Calculated properties

Ag6 Ge1 P12 Sn9 (No. 82), temperature: 900, bands: hse06, carriers: electrons, doping: 19 | phonons at Γ and the response to a field (r2SCAN) | static dielectric constant used in AMSET 19.8 | effective polar-mode energy Epo 15 meV
Ti16O31 (Cm) | PBEsol+U (remark: without LO-TO splitting) | highest Γ-point phonon frequency 861 1/cm
Mg1 O3 Pt1 (No. 161) | r2SCAN meta-GGA | shear modulus 95 GPa | Young's modulus E 247 GPa
Ba1 In1 K1 O6 W1 (No. 216) | Meep, on r2SCAN with the gap of HSE06 | WGP ER (λ = 248 nm) 4.6 dB | TM transmittance of the wire-grid polarizer at 248 nm 85 %
H1 Mo3 V2 (No. 119), (215) slab | r2SCAN meta-GGA | surface formation energy 2.95 J/m^2
Ga2 Mo1 Sn1 Ta8 (No. 15) | r2SCAN meta-GGA | magnetic moment per atom 0.00 μB per atom
ordered Hg0.5Cd0.5Te (No. 115), (001) slab | r2SCAN+rVV10 | surface formation energy 0.23 J/m^2
B2 Be2 O5 (No. 4) | DD-r2SCANH | computed VBM–CBM gap 12.24 eV